Computed values

* YPd8Zn2 in C2/m: r²SCAN imaginary part of the dielectric constant due to interband transitions at 0.5 eV 73, imaginary part of the dielectric constant due to interband transitions at 0.75 eV 50, imaginary part of the dielectric constant due to interband transitions at 1 eV 39, imaginary part of the dielectric constant due to interband transitions at 1.25 eV 32, imaginary part of the dielectric constant due to interband transitions at 1.5 eV 28, imaginary part of the dielectric constant due to interband transitions at 2 eV 22
* Tl5FeBr8 in I-4: r2SCAN+U+rVV10 d_NN(Fe–Br) 2.37 Å, d_NN(Tl–Br) 3.07 Å
* Ca₃Au in Pnma, no. 62: r²SCAN imaginary part of the dielectric constant due to interband transitions at 3 eV 2.6, imaginary part of the dielectric constant due to interband transitions at 5 eV 3.5
* Fe₅CoSi₂ in P-4m2, no. 115: r²SCAN G 82.7 GPa, Young modulus 216 GPa, Poisson's ratio 0.31, mass density 7.44 g/cm³, bulk modulus 187 GPa, A^U 2.9
* wurtz-stannite Ag₂CdSiS₄: r²SCAN ⟨V_Bader⟩(Ag) 22.0 Å³, ⟨V_Bader⟩(Cd) 20.0 Å³, ⟨V_Bader⟩(Si) 5.9 Å³, ⟨V_Bader⟩(S) 27.0 Å³
* PaNbMoO₆ in P-31c, no. 163: r2SCAN+U E(VB) − E(VB−1) in the spin channel of the valence-band maximum 0.18 eV
* RbTiBr₃ in P-1, no. 2: r2SCAN+U+rVV10 a-axis hole mass m_h,a 2.7 m_0, effective hole mass along a direction tilted 7° from the c axis 13 m_0
* zircon-type yttrium arsenate in I4₁/amd, no. 141: GW (G0W0@r2SCAN) calculated E_g 7.2 eV